Computed values

With transition-state theory on PBE0-D3(BJ) on r2SCAN+rVV10 geometries, we obtain for one Ne atom in a-SiOCN (11 at.% H, Si40O40N18C10H14 supercell) (remark: not checked against measurements; the glass is a bond-switching model; uncertain by an order of magnitude or more; a real film may be far more permeable; in some cells the top is approximate, as no saddle converged) a log₁₀[P/(mol m⁻¹ s⁻¹ Pa⁻¹)] for the dilute gas at 25 °C, 5-cell median of -19.8, a log₁₀[P/(mol m⁻¹ s⁻¹ Pa⁻¹)] for the dilute gas at 200 °C, 5-cell median of -17.5 and a log₁₀[P/(mol m⁻¹ s⁻¹ Pa⁻¹)] for the dilute gas at 400 °C, 5-cell median of -16.4.